Relaxed structures from a DFT study of these cases:
- a 2-atom Sb cluster on bare ZrN(100)
- a single Sb adatom on bare ZrN(100)
- a 3-atom Sb cluster on bare ZrN(100)
- a 4-atom Sb cluster on bare ZrN(100)
- a 5-atom Sb cluster on bare ZrN(100)
- a 6-atom Sb cluster on bare ZrN(100)

They can include metastable forms and reference structures, such as a clean host or a free molecule. Learned potentials proposed many of the starting structures, and made any amorphous part.

A slab (N52Sb2Zr52, net moment 1.5 μB), relaxed in PBEsol with the first 52 atoms held:
106
Lattice="11.6696 0 0 0 11.6696 0 0 0 25.4" pbc="T T F"
N 0 0 2
Zr 2.244 0.449 2
N 4.488 0.898 2
Zr 6.732 1.346 2
N 8.977 1.795 2
Zr 11.221 2.244 2
N 1.795 2.693 2
Zr 4.04 3.142 2
N 6.284 3.591 2
Zr 8.528 4.04 2
N 10.772 4.488 2
Zr 1.346 4.937 2
N 3.591 5.386 2
Zr 5.835 5.835 2
N 8.079 6.284 2
Zr 10.323 6.732 2
N 0.898 7.181 2
Zr 3.142 7.63 2
N 5.386 8.079 2
Zr 7.63 8.528 2
N 9.874 8.977 2
Zr 0.449 9.425 2
N 2.693 9.874 2
Zr 4.937 10.323 2
N 7.181 10.772 2
Zr 9.425 11.221 2
Zr 0 0 4.289
N 2.244 0.449 4.289
Zr 4.488 0.898 4.289
N 6.732 1.346 4.289
Zr 8.977 1.795 4.289
N 11.221 2.244 4.289
Zr 1.795 2.693 4.289
N 4.04 3.142 4.289
Zr 6.284 3.591 4.289
N 8.528 4.04 4.289
Zr 10.772 4.488 4.289
N 1.346 4.937 4.289
Zr 3.591 5.386 4.289
N 5.835 5.835 4.289
Zr 8.079 6.284 4.289
N 10.323 6.732 4.289
Zr 0.898 7.181 4.289
N 3.142 7.63 4.289
Zr 5.386 8.079 4.289
N 7.63 8.528 4.289
Zr 9.874 8.977 4.289
N 0.449 9.425 4.289
Zr 2.693 9.874 4.289
N 4.937 10.323 4.289
Zr 7.181 10.772 4.289
N 9.425 11.221 4.289
Zr 7.63 8.528 6.514
Zr 2.243 0.446 6.56
N 4.491 0.892 6.587
Zr 6.736 1.343 6.559
N 8.977 1.791 6.586
Zr 11.217 2.245 6.56
N 1.795 2.693 6.58
Zr 4.043 3.141 6.56
N 6.283 3.595 6.586
Zr 8.524 4.043 6.559
N 10.769 4.494 6.587
Zr 1.347 4.94 6.56
N 3.596 5.389 6.587
Zr 5.841 5.843 6.558
N 8.079 6.286 6.624
Zr 10.315 6.738 6.558
N 0.893 7.18 6.586
Zr 3.146 7.634 6.559
N 5.388 8.079 6.624
N 9.872 8.977 6.624
Zr 0.445 9.421 6.559
N 2.697 9.875 6.586
Zr 4.945 10.317 6.558
N 7.181 10.77 6.624
Zr 9.42 11.213 6.558
N 11.664 11.667 6.587
N 7.632 8.528 8.6
Zr 0.002 -0.001 8.737
Zr 4.489 0.9 8.737
Zr 8.975 1.793 8.736
Zr 1.795 2.693 8.733
Zr 6.285 3.593 8.736
Zr 10.771 4.486 8.737
Zr 3.588 5.387 8.737
Zr 0.896 7.183 8.736
Zr 2.695 9.873 8.736
N 5.828 5.822 8.841
Zr 8.076 6.304 8.833
N 10.336 6.726 8.842
Zr 5.406 8.082 8.834
Zr 9.854 8.974 8.831
N 4.924 10.33 8.841
Zr 7.184 10.752 8.833
N 9.432 11.233 8.842
N 2.245 0.448 8.88
N 6.734 1.339 8.881
N 11.22 2.243 8.88
N 4.041 3.143 8.88
N 8.526 4.047 8.881
N 1.346 4.938 8.88
N 3.149 7.632 8.881
N 0.442 9.424 8.881
Sb 7.618 8.524 11.198
Sb 7.555 8.507 13.902

A slab (N52Sb3Zr52), relaxed in r2SCAN+rVV10 with the first 52 atoms held:
107
Lattice="11.6696 0 0 0 11.6696 0 0 0 25.4" pbc="T T F"
N 0 0 2
Zr 2.244 0.449 2
N 4.488 0.898 2
Zr 6.732 1.346 2
N 8.977 1.795 2
Zr 11.221 2.244 2
N 1.795 2.693 2
Zr 4.04 3.142 2
N 6.284 3.591 2
Zr 8.528 4.04 2
N 10.772 4.488 2
Zr 1.346 4.937 2
N 3.591 5.386 2
Zr 5.835 5.835 2
N 8.079 6.284 2
Zr 10.323 6.732 2
N 0.898 7.181 2
Zr 3.142 7.63 2
N 5.386 8.079 2
Zr 7.63 8.528 2
N 9.874 8.977 2
Zr 0.449 9.425 2
N 2.693 9.874 2
Zr 4.937 10.323 2
N 7.181 10.772 2
Zr 9.425 11.221 2
Zr 0 0 4.289
N 2.244 0.449 4.289
Zr 4.488 0.898 4.289
N 6.732 1.346 4.289
Zr 8.977 1.795 4.289
N 11.221 2.244 4.289
Zr 1.795 2.693 4.289
N 4.04 3.142 4.289
Zr 6.284 3.591 4.289
N 8.528 4.04 4.289
Zr 10.772 4.488 4.289
N 1.346 4.937 4.289
Zr 3.591 5.386 4.289
N 5.835 5.835 4.289
Zr 8.079 6.284 4.289
N 10.323 6.732 4.289
Zr 0.898 7.181 4.289
N 3.142 7.63 4.289
Zr 5.386 8.079 4.289
N 7.63 8.528 4.289
Zr 9.874 8.977 4.289
N 0.449 9.425 4.289
Zr 2.693 9.874 4.289
N 4.937 10.323 4.289
Zr 7.181 10.772 4.289
N 9.425 11.221 4.289
N 0 0 6.6
Zr 2.245 0.446 6.582
N 4.487 0.904 6.622
Zr 6.726 1.363 6.578
N 8.972 1.805 6.625
Zr 11.224 2.244 6.582
N 1.806 2.698 6.618
Zr 4.05 3.166 6.572
Zr 8.499 4.057 6.575
N 10.765 4.486 6.628
Zr 1.359 4.945 6.571
N 3.594 5.387 6.647
Zr 5.83 5.838 6.573
Zr 10.308 6.727 6.581
N 0.9 7.181 6.621
Zr 3.159 7.617 6.574
Zr 7.615 8.505 6.573
N 9.864 8.971 6.619
Zr 0.451 9.424 6.583
N 2.699 9.865 6.616
Zr 4.942 10.31 6.573
N 7.182 10.768 6.624
Zr 9.425 11.219 6.578
N 6.282 3.597 6.678
N 8.072 6.283 6.68
N 5.387 8.076 6.65
N 5.816 5.845 8.722
Zr 4.488 0.894 8.782
Zr 8.978 1.79 8.785
Zr 1.789 2.685 8.783
N 4.032 3.112 8.833
N 8.589 4.002 8.769
Zr 10.773 4.492 8.786
Zr 0.899 7.186 8.785
N 7.658 8.553 8.82
Zr 9.885 8.978 8.782
Zr 2.689 9.88 8.784
Zr 7.182 10.772 8.784
Zr 0.003 11.665 8.776
N 2.247 0.453 8.926
N 6.726 1.356 8.905
N 11.214 2.25 8.921
N 1.341 4.937 8.906
Zr 3.586 5.384 8.932
N 10.307 6.732 8.913
N 3.136 7.633 8.875
Zr 5.38 8.074 8.935
N 0.452 9.42 8.93
N 4.941 10.328 8.906
N 9.419 11.219 8.92
Zr 6.261 3.636 8.97
Zr 8.025 6.289 8.978
Sb 7.306 4.812 11.639
Sb 6.121 7.416 11.829
Sb 4.473 5.116 11.866

A slab (N52Sb3Zr52, net moment 1 μB), relaxed in r2SCAN+rVV10 with the first 52 atoms held:
107
Lattice="11.6696 0 0 0 11.6696 0 0 0 25.4" pbc="T T F"
N 0 0 2
Zr 2.244 0.449 2
N 4.488 0.898 2
Zr 6.732 1.346 2
N 8.977 1.795 2
Zr 11.221 2.244 2
N 1.795 2.693 2
Zr 4.04 3.142 2
N 6.284 3.591 2
Zr 8.528 4.04 2
N 10.772 4.488 2
Zr 1.346 4.937 2
N 3.591 5.386 2
Zr 5.835 5.835 2
N 8.079 6.284 2
Zr 10.323 6.732 2
N 0.898 7.181 2
Zr 3.142 7.63 2
N 5.386 8.079 2
Zr 7.63 8.528 2
N 9.874 8.977 2
Zr 0.449 9.425 2
N 2.693 9.874 2
Zr 4.937 10.323 2
N 7.181 10.772 2
Zr 9.425 11.221 2
Zr 0 0 4.289
N 2.244 0.449 4.289
Zr 4.488 0.898 4.289
N 6.732 1.346 4.289
Zr 8.977 1.795 4.289
N 11.221 2.244 4.289
Zr 1.795 2.693 4.289
N 4.04 3.142 4.289
Zr 6.284 3.591 4.289
N 8.528 4.04 4.289
Zr 10.772 4.488 4.289
N 1.346 4.937 4.289
Zr 3.591 5.386 4.289
N 5.835 5.835 4.289
Zr 8.079 6.284 4.289
N 10.323 6.732 4.289
Zr 0.898 7.181 4.289
N 3.142 7.63 4.289
Zr 5.386 8.079 4.289
N 7.63 8.528 4.289
Zr 9.874 8.977 4.289
N 0.449 9.425 4.289
Zr 2.693 9.874 4.289
N 4.937 10.323 4.289
Zr 7.181 10.772 4.289
N 9.425 11.221 4.289
N 0.007 -0.001 6.628
Zr 2.264 0.436 6.57
Zr 6.724 1.331 6.585
N 8.97 1.791 6.613
Zr 11.219 2.243 6.587
N 1.8 2.686 6.628
Zr 4.045 3.134 6.578
N 6.283 3.585 6.615
Zr 8.527 4.036 6.585
N 10.773 4.487 6.604
Zr 1.349 4.942 6.584
N 3.591 5.388 6.617
Zr 5.83 5.841 6.584
N 8.075 6.289 6.618
Zr 10.325 6.731 6.586
N 0.905 7.188 6.614
Zr 3.152 7.645 6.585
N 5.389 8.083 6.64
Zr 7.615 8.537 6.577
N 9.872 8.976 6.623
Zr 0.459 9.428 6.576
Zr 4.937 10.323 6.561
N 7.178 10.767 6.64
Zr 9.417 11.219 6.58
N 4.488 0.898 6.655
N 2.693 9.876 6.654
N 4.931 10.328 8.692
N 2.218 0.467 8.79
Zr 8.98 1.797 8.786
Zr 1.796 2.701 8.794
Zr 6.285 3.59 8.784
Zr 10.772 4.487 8.78
Zr 3.591 5.39 8.784
Zr 8.081 6.276 8.787
Zr 0.898 7.178 8.785
N 7.65 8.514 8.848
Zr 9.873 8.974 8.787
Zr 11.665 11.667 8.793
Zr 4.492 0.887 8.925
N 6.729 1.346 8.903
N 11.226 2.241 8.927
N 4.038 3.139 8.893
N 8.527 4.037 8.928
N 1.351 4.937 8.927
N 5.836 5.834 8.916
N 10.323 6.735 8.927
N 3.142 7.633 8.905
Zr 5.384 8.071 8.891
N 0.451 9.428 8.89
Zr 2.706 9.873 8.925
Zr 7.186 10.78 8.889
N 9.428 11.217 8.914
Sb 5.856 9.71 11.514
Sb 3.377 11.361 11.575
Sb 4.706 10.463 13.893

A slab (N52Sb3Zr52), relaxed in RPBE with the first 52 atoms held:
107
Lattice="11.6696 0 0 0 11.6696 0 0 0 25.4" pbc="T T F"
N 0 0 2
Zr 2.244 0.449 2
N 4.488 0.898 2
Zr 6.732 1.346 2
N 8.977 1.795 2
Zr 11.221 2.244 2
N 1.795 2.693 2
Zr 4.04 3.142 2
N 6.284 3.591 2
Zr 8.528 4.04 2
N 10.772 4.488 2
Zr 1.346 4.937 2
N 3.591 5.386 2
Zr 5.835 5.835 2
N 8.079 6.284 2
Zr 10.323 6.732 2
N 0.898 7.181 2
Zr 3.142 7.63 2
N 5.386 8.079 2
Zr 7.63 8.528 2
N 9.874 8.977 2
Zr 0.449 9.425 2
N 2.693 9.874 2
Zr 4.937 10.323 2
N 7.181 10.772 2
Zr 9.425 11.221 2
Zr 0 0 4.289
N 2.244 0.449 4.289
Zr 4.488 0.898 4.289
N 6.732 1.346 4.289
Zr 8.977 1.795 4.289
N 11.221 2.244 4.289
Zr 1.795 2.693 4.289
N 4.04 3.142 4.289
Zr 6.284 3.591 4.289
N 8.528 4.04 4.289
Zr 10.772 4.488 4.289
N 1.346 4.937 4.289
Zr 3.591 5.386 4.289
N 5.835 5.835 4.289
Zr 8.079 6.284 4.289
N 10.323 6.732 4.289
Zr 0.898 7.181 4.289
N 3.142 7.63 4.289
Zr 5.386 8.079 4.289
N 7.63 8.528 4.289
Zr 9.874 8.977 4.289
N 0.449 9.425 4.289
Zr 2.693 9.874 4.289
N 4.937 10.323 4.289
Zr 7.181 10.772 4.289
N 9.425 11.221 4.289
N 0.001 -0.001 6.632
Zr 2.247 0.448 6.623
N 4.487 0.904 6.647
Zr 6.727 1.361 6.622
N 8.973 1.804 6.649
Zr 11.224 2.245 6.622
N 1.804 2.697 6.645
Zr 4.048 3.164 6.615
Zr 8.504 4.054 6.614
Zr 1.36 4.944 6.613
Zr 5.829 5.839 6.621
Zr 10.309 6.728 6.623
N 0.9 7.181 6.646
Zr 3.158 7.619 6.617
Zr 7.615 8.51 6.615
N 9.865 8.972 6.646
Zr 0.451 9.423 6.622
N 2.697 9.867 6.645
Zr 4.941 10.31 6.615
N 7.181 10.768 6.648
Zr 9.424 11.218 6.619
N 6.283 3.599 6.713
N 10.766 4.487 6.651
N 3.596 5.388 6.681
N 8.071 6.282 6.714
N 5.386 8.074 6.682
Zr 4.49 0.894 8.835
Zr 8.979 1.789 8.836
Zr 1.788 2.687 8.838
N 8.577 4.008 8.849
Zr 10.776 4.491 8.836
N 5.818 5.845 8.806
Zr 0.896 7.184 8.838
Zr 9.882 8.977 8.837
Zr 2.689 9.88 8.84
Zr 7.182 10.776 8.837
Zr 0.002 11.667 8.834
N 4.035 3.115 8.91
N 7.654 8.546 8.905
N 2.245 0.453 9.003
N 6.727 1.359 8.989
N 11.215 2.248 9
Zr 6.269 3.63 9.031
N 1.341 4.937 8.989
Zr 3.583 5.386 9
Zr 8.037 6.283 9.033
N 10.308 6.73 8.997
N 3.132 7.635 8.95
Zr 5.381 8.084 9.002
N 0.451 9.422 9.006
N 4.939 10.328 8.991
N 9.421 11.218 9
Sb 7.281 4.856 11.805
Sb 4.405 5.098 12.006
Sb 6.018 7.454 11.995

A slab (N52Sb3Zr52), relaxed in PBEsol with the first 52 atoms held:
107
Lattice="11.6696 0 0 0 11.6696 0 0 0 25.4" pbc="T T F"
N 0 0 2
Zr 2.244 0.449 2
N 4.488 0.898 2
Zr 6.732 1.346 2
N 8.977 1.795 2
Zr 11.221 2.244 2
N 1.795 2.693 2
Zr 4.04 3.142 2
N 6.284 3.591 2
Zr 8.528 4.04 2
N 10.772 4.488 2
Zr 1.346 4.937 2
N 3.591 5.386 2
Zr 5.835 5.835 2
N 8.079 6.284 2
Zr 10.323 6.732 2
N 0.898 7.181 2
Zr 3.142 7.63 2
N 5.386 8.079 2
Zr 7.63 8.528 2
N 9.874 8.977 2
Zr 0.449 9.425 2
N 2.693 9.874 2
Zr 4.937 10.323 2
N 7.181 10.772 2
Zr 9.425 11.221 2
Zr 0 0 4.289
N 2.244 0.449 4.289
Zr 4.488 0.898 4.289
N 6.732 1.346 4.289
Zr 8.977 1.795 4.289
N 11.221 2.244 4.289
Zr 1.795 2.693 4.289
N 4.04 3.142 4.289
Zr 6.284 3.591 4.289
N 8.528 4.04 4.289
Zr 10.772 4.488 4.289
N 1.346 4.937 4.289
Zr 3.591 5.386 4.289
N 5.835 5.835 4.289
Zr 8.079 6.284 4.289
N 10.323 6.732 4.289
Zr 0.898 7.181 4.289
N 3.142 7.63 4.289
Zr 5.386 8.079 4.289
N 7.63 8.528 4.289
Zr 9.874 8.977 4.289
N 0.449 9.425 4.289
Zr 2.693 9.874 4.289
N 4.937 10.323 4.289
Zr 7.181 10.772 4.289
N 9.425 11.221 4.289
N 0.001 0 6.576
Zr 2.246 0.446 6.557
N 4.487 0.902 6.589
Zr 6.726 1.361 6.559
N 8.973 1.803 6.592
Zr 11.224 2.244 6.556
N 1.803 2.696 6.588
Zr 4.048 3.162 6.553
N 6.281 3.597 6.642
Zr 8.501 4.056 6.561
N 10.766 4.486 6.594
Zr 1.358 4.944 6.551
N 3.595 5.388 6.615
Zr 5.83 5.838 6.556
N 8.073 6.284 6.645
Zr 10.31 6.727 6.56
N 0.899 7.181 6.588
Zr 3.157 7.62 6.554
N 5.387 8.075 6.619
Zr 7.617 8.509 6.555
N 9.867 8.972 6.588
Zr 0.451 9.424 6.557
N 2.698 9.867 6.586
Zr 4.942 10.311 6.553
N 7.183 10.769 6.59
Zr 9.425 11.219 6.554
Zr 4.489 0.894 8.735
Zr 8.977 1.791 8.735
Zr 1.792 2.688 8.735
Zr 10.772 4.491 8.738
N 5.82 5.844 8.699
Zr 0.902 7.184 8.736
Zr 9.883 8.977 8.734
Zr 2.693 9.877 8.737
Zr 7.182 10.772 8.736
Zr 0.003 11.665 8.73
N 4.025 3.104 8.806
N 8.6 3.994 8.753
N 3.133 7.636 8.845
N 7.664 8.562 8.794
N 2.244 0.451 8.879
N 6.726 1.355 8.875
N 11.216 2.246 8.874
Zr 6.253 3.63 8.899
N 1.339 4.937 8.87
Zr 3.587 5.387 8.858
Zr 8.028 6.294 8.906
N 10.313 6.734 8.871
Zr 5.381 8.074 8.863
N 0.453 9.422 8.882
N 4.939 10.329 8.871
N 9.423 11.219 8.874
Sb 7.345 4.78 11.543
Sb 6.188 7.369 11.738
Sb 4.535 5.079 11.771

A slab (N52Sb3Zr52, net moment 0.9 μB), relaxed in RPBE with the first 52 atoms held:
107
Lattice="11.6696 0 0 0 11.6696 0 0 0 25.4" pbc="T T F"
N 0 0 2
Zr 2.244 0.449 2
N 4.488 0.898 2
Zr 6.732 1.346 2
N 8.977 1.795 2
Zr 11.221 2.244 2
N 1.795 2.693 2
Zr 4.04 3.142 2
N 6.284 3.591 2
Zr 8.528 4.04 2
N 10.772 4.488 2
Zr 1.346 4.937 2
N 3.591 5.386 2
Zr 5.835 5.835 2
N 8.079 6.284 2
Zr 10.323 6.732 2
N 0.898 7.181 2
Zr 3.142 7.63 2
N 5.386 8.079 2
Zr 7.63 8.528 2
N 9.874 8.977 2
Zr 0.449 9.425 2
N 2.693 9.874 2
Zr 4.937 10.323 2
N 7.181 10.772 2
Zr 9.425 11.221 2
Zr 0 0 4.289
N 2.244 0.449 4.289
Zr 4.488 0.898 4.289
N 6.732 1.346 4.289
Zr 8.977 1.795 4.289
N 11.221 2.244 4.289
Zr 1.795 2.693 4.289
N 4.04 3.142 4.289
Zr 6.284 3.591 4.289
N 8.528 4.04 4.289
Zr 10.772 4.488 4.289
N 1.346 4.937 4.289
Zr 3.591 5.386 4.289
N 5.835 5.835 4.289
Zr 8.079 6.284 4.289
N 10.323 6.732 4.289
Zr 0.898 7.181 4.289
N 3.142 7.63 4.289
Zr 5.386 8.079 4.289
N 7.63 8.528 4.289
Zr 9.874 8.977 4.289
N 0.449 9.425 4.289
Zr 2.693 9.874 4.289
N 4.937 10.323 4.289
Zr 7.181 10.772 4.289
N 9.425 11.221 4.289
Zr 2.263 0.437 6.611
Zr 6.724 1.332 6.627
N 8.972 1.792 6.643
Zr 11.22 2.243 6.627
Zr 4.045 3.133 6.619
N 6.283 3.587 6.645
Zr 8.526 4.035 6.624
N 10.773 4.487 6.635
Zr 1.349 4.941 6.623
N 3.591 5.387 6.646
Zr 5.83 5.842 6.624
N 8.076 6.288 6.648
Zr 10.324 6.731 6.625
N 0.904 7.186 6.644
Zr 3.151 7.645 6.627
Zr 7.616 8.536 6.62
Zr 0.46 9.427 6.617
Zr 4.937 10.323 6.603
Zr 9.416 11.219 6.621
N 4.487 0.897 6.686
N 1.8 2.686 6.656
N 5.388 8.083 6.67
N 9.872 8.977 6.651
N 2.694 9.876 6.686
N 7.178 10.768 6.67
N 0.006 11.668 6.656
Zr 8.981 1.797 8.843
Zr 1.797 2.701 8.849
Zr 6.285 3.59 8.841
Zr 10.773 4.487 8.838
Zr 3.591 5.389 8.84
Zr 8.08 6.276 8.842
Zr 0.897 7.179 8.841
Zr 9.873 8.974 8.84
N 4.932 10.327 8.764
Zr 11.666 11.667 8.847
N 2.221 0.465 8.87
N 7.649 8.515 8.931
Zr 4.493 0.888 8.992
N 6.731 1.349 8.983
N 11.226 2.241 9.004
N 4.039 3.14 8.973
N 8.528 4.037 9.006
N 1.35 4.937 9.004
N 5.836 5.833 8.997
N 10.322 6.734 9.005
N 3.139 7.63 8.985
Zr 5.383 8.071 8.954
N 0.45 9.427 8.97
Zr 2.705 9.872 8.992
Zr 7.186 10.781 8.952
N 9.429 11.218 8.995
Sb 5.835 9.723 11.636
Sb 3.336 11.39 11.716
Sb 4.703 10.467 14.063

A slab (N52Sb3Zr52, net moment 0.9 μB), relaxed in PBEsol with the first 52 atoms held:
107
Lattice="11.6696 0 0 0 11.6696 0 0 0 25.4" pbc="T T F"
N 0 0 2
Zr 2.244 0.449 2
N 4.488 0.898 2
Zr 6.732 1.346 2
N 8.977 1.795 2
Zr 11.221 2.244 2
N 1.795 2.693 2
Zr 4.04 3.142 2
N 6.284 3.591 2
Zr 8.528 4.04 2
N 10.772 4.488 2
Zr 1.346 4.937 2
N 3.591 5.386 2
Zr 5.835 5.835 2
N 8.079 6.284 2
Zr 10.323 6.732 2
N 0.898 7.181 2
Zr 3.142 7.63 2
N 5.386 8.079 2
Zr 7.63 8.528 2
N 9.874 8.977 2
Zr 0.449 9.425 2
N 2.693 9.874 2
Zr 4.937 10.323 2
N 7.181 10.772 2
Zr 9.425 11.221 2
Zr 0 0 4.289
N 2.244 0.449 4.289
Zr 4.488 0.898 4.289
N 6.732 1.346 4.289
Zr 8.977 1.795 4.289
N 11.221 2.244 4.289
Zr 1.795 2.693 4.289
N 4.04 3.142 4.289
Zr 6.284 3.591 4.289
N 8.528 4.04 4.289
Zr 10.772 4.488 4.289
N 1.346 4.937 4.289
Zr 3.591 5.386 4.289
N 5.835 5.835 4.289
Zr 8.079 6.284 4.289
N 10.323 6.732 4.289
Zr 0.898 7.181 4.289
N 3.142 7.63 4.289
Zr 5.386 8.079 4.289
N 7.63 8.528 4.289
Zr 9.874 8.977 4.289
N 0.449 9.425 4.289
Zr 2.693 9.874 4.289
N 4.937 10.323 4.289
Zr 7.181 10.772 4.289
N 9.425 11.221 4.289
Zr 2.264 0.436 6.549
Zr 4.938 10.322 6.535
N 4.488 0.898 6.632
Zr 6.726 1.333 6.562
N 8.974 1.792 6.585
Zr 11.222 2.241 6.562
N 1.802 2.685 6.602
Zr 4.046 3.134 6.554
N 6.285 3.587 6.586
Zr 8.527 4.037 6.558
N 10.774 4.487 6.579
Zr 1.35 4.939 6.558
N 3.591 5.386 6.587
Zr 5.83 5.842 6.559
N 8.076 6.287 6.59
Zr 10.324 6.732 6.559
N 0.903 7.185 6.586
Zr 3.15 7.643 6.562
N 5.387 8.083 6.608
Zr 7.616 8.537 6.561
N 9.873 8.976 6.593
Zr 0.458 9.427 6.554
N 2.692 9.875 6.632
N 7.178 10.769 6.609
Zr 9.418 11.219 6.558
N 0.008 11.668 6.601
N 2.216 0.468 8.75
Zr 8.982 1.796 8.738
Zr 6.286 3.59 8.736
Zr 10.775 4.486 8.733
Zr 3.592 5.389 8.736
Zr 8.079 6.28 8.739
Zr 0.898 7.179 8.736
Zr 9.87 8.975 8.738
N 4.931 10.327 8.659
Zr 1.803 2.696 8.753
N 4.043 3.141 8.848
Zr 5.379 8.069 8.827
N 7.648 8.515 8.84
N 0.449 9.422 8.846
Zr 7.187 10.785 8.826
Zr 0.001 11.663 8.752
Zr 4.5 0.887 8.878
N 6.736 1.357 8.862
N 11.228 2.241 8.882
N 8.53 4.039 8.88
N 1.351 4.935 8.879
N 5.836 5.833 8.879
N 10.321 6.734 8.881
N 3.134 7.623 8.863
Zr 2.707 9.866 8.879
N 9.43 11.217 8.878
Sb 5.571 9.901 11.36
Sb 3.136 11.526 11.485
Sb 4.529 10.6 13.795

A slab (N52Sb4Zr52), relaxed in r2SCAN+rVV10 with the first 52 atoms held:
108
Lattice="11.6696 0 0 0 11.6696 0 0 0 25.4" pbc="T T F"
N 0 0 2
Zr 2.244 0.449 2
N 4.488 0.898 2
Zr 6.732 1.346 2
N 8.977 1.795 2
Zr 11.221 2.244 2
N 1.795 2.693 2
Zr 4.04 3.142 2
N 6.284 3.591 2
Zr 8.528 4.04 2
N 10.772 4.488 2
Zr 1.346 4.937 2
N 3.591 5.386 2
Zr 5.835 5.835 2
N 8.079 6.284 2
Zr 10.323 6.732 2
N 0.898 7.181 2
Zr 3.142 7.63 2
N 5.386 8.079 2
Zr 7.63 8.528 2
N 9.874 8.977 2
Zr 0.449 9.425 2
N 2.693 9.874 2
Zr 4.937 10.323 2
N 7.181 10.772 2
Zr 9.425 11.221 2
Zr 0 0 4.289
N 2.244 0.449 4.289
Zr 4.488 0.898 4.289
N 6.732 1.346 4.289
Zr 8.977 1.795 4.289
N 11.221 2.244 4.289
Zr 1.795 2.693 4.289
N 4.04 3.142 4.289
Zr 6.284 3.591 4.289
N 8.528 4.04 4.289
Zr 10.772 4.488 4.289
N 1.346 4.937 4.289
Zr 3.591 5.386 4.289
N 5.835 5.835 4.289
Zr 8.079 6.284 4.289
N 10.323 6.732 4.289
Zr 0.898 7.181 4.289
N 3.142 7.63 4.289
Zr 5.386 8.079 4.289
N 7.63 8.528 4.289
Zr 9.874 8.977 4.289
N 0.449 9.425 4.289
Zr 2.693 9.874 4.289
N 4.937 10.323 4.289
Zr 7.181 10.772 4.289
N 9.425 11.221 4.289
N 11.663 0.002 6.649
Zr 2.23 0.447 6.578
N 4.496 0.902 6.64
Zr 6.773 1.355 6.582
N 8.977 1.795 6.643
Zr 11.181 2.235 6.582
N 1.787 2.689 6.64
Zr 4.054 3.143 6.578
N 6.29 3.588 6.649
Zr 8.536 3.999 6.581
N 10.77 4.482 6.649
Zr 1.339 4.933 6.583
N 3.591 5.383 6.613
Zr 5.839 5.827 6.583
N 8.083 6.276 6.64
Zr 10.325 6.718 6.578
N 0.894 7.181 6.613
Zr 3.142 7.63 6.588
N 5.389 8.079 6.613
Zr 7.629 8.542 6.578
N 9.87 8.985 6.64
Zr 0.445 9.434 6.583
N 2.693 9.878 6.613
Zr 4.945 10.327 6.583
N 7.183 10.778 6.649
Zr 9.417 11.261 6.582
Zr 4.469 0.89 8.795
N 6.716 1.342 8.751
N 11.237 2.248 8.751
Zr 1.815 2.7 8.795
N 8.524 4.056 8.751
Zr 3.596 5.389 8.786
Zr 8.072 6.303 8.795
Zr 0.901 7.176 8.786
Zr 5.383 8.085 8.786
Zr 9.882 8.957 8.795
Zr 2.687 9.871 8.786
N 9.43 11.204 8.751
Zr 11.647 0.016 8.901
N 2.238 0.455 8.911
N 4.046 3.135 8.911
Zr 6.306 3.575 8.901
Zr 10.756 4.466 8.901
N 1.345 4.927 8.911
N 5.845 5.833 8.911
N 10.317 6.726 8.911
N 3.142 7.63 8.93
N 7.636 8.534 8.911
N 0.438 9.427 8.911
N 4.939 10.334 8.911
Zr 7.197 10.794 8.901
Zr 8.977 1.795 9.382
Sb 7.864 0.122 11.78
Sb 10.65 0.682 11.78
Sb 7.303 2.908 11.78
Sb 10.09 3.469 11.781
